Computed values

Crystal; Case; Theory; Remark; Quadrupole coupling C_Q of ⁷¹Ga [MHz]; Field-gradient asymmetry η
underdense amorphous InGaZnO4 of density 5.24 g/cm³; "Ga atom (with a share of the trapped electrons; neighbours O at 1.84, 2.00 and 2.08 Å; nearest metal Zn at 2.75 Å; 1.44 Å from the defect) at an O vacancy (charge 0; the missing O was bonded to 1 Ga and 2 Zn; nearest metals Ga at 1.4 Å, Zn at 1.6 Å, Zn at 2.4 Å, Zn at 3.2 Å and In at 3.5 Å)"; LAK on r2SCAN geometries; "such values missed their lab check; a learned potential made the glass"; -30.4; 0.67